According to HSE06 hybrid DFT, a (110)-oriented surface of inverse Heusler CoFe2Si (F-43m, No. 216) (film thickness 5.9 Å) (remark: doubtful: it includes the strain energy of another functional's geometry) has a surface energy of 1.62 J/m².